{"formula": "cubic Sc₂O₃(100) with an orthorhombic Pb₃O₄(100) overlayer", "xc": "r2SCAN+rVV10", "work of separation W_sep [J/m2]": 1.44, "minimum interfacial distance [Å]": 2.07, "potential step due to the interface dipole [eV]": 0.141}
{"formula": "Fd-3m La2Hf2O7(110) on F-43m BN(110)", "xc": "r2SCAN+rVV10", "work of separation W_sep [J/m2]": 1.08, "minimum interfacial distance [Å]": 1.46, "potential step due to the interface dipole [eV]": -2.04}
{"formula": "cubic CsAu(110) with a pyrochlore Lu₂Sn₂O₇(110) overlayer", "xc": "r2SCAN+rVV10", "work of separation W_sep [J/m2]": 0.974, "minimum interfacial distance [Å]": 2.63, "potential step due to the interface dipole [eV]": 1.09}
{"formula": "Ccce AuSn4(010) on I4/mmm Ba2SnO4(001)", "xc": "r2SCAN+rVV10", "remark": "this method failed a lab check: work of separation", "work of separation W_sep [J/m2]": 0.642}
{"formula": "Im-3m Li(110) on I4/m Hf5Te4(110)", "xc": "r2SCAN+rVV10", "work of separation W_sep [J/m2]": 0.999, "minimum interfacial distance [Å]": 2.60, "contact potential [eV]": -0.226}
{"formula": "cubic Si(100) with a tetragonal AgAlS₂(110) overlayer, fit 4", "xc": "r2SCAN+rVV10", "work of separation W_sep [J/m2]": 1.05, "minimum interfacial distance [Å]": 2.19, "potential step due to the interface dipole [eV]": 0.379}
{"formula": "I4/mcm Ta5Si3(101) on I-42d CuInTe2(110), fit 2", "xc": "r2SCAN+rVV10", "remark": "this method failed a lab check: work of separation", "work of separation W_sep [J/m2]": 2.05}
{"formula": "orthorhombic AlInN₂(100) [wurtzite (11-20)] with a tetragonal Cu₂ZnGeSe₄(001) overlayer", "xc": "r2SCAN+rVV10", "work of separation W_sep [J/m2]": 1.28, "minimum interfacial distance [Å]": 1.92, "potential step due to the interface dipole [eV]": -0.0561}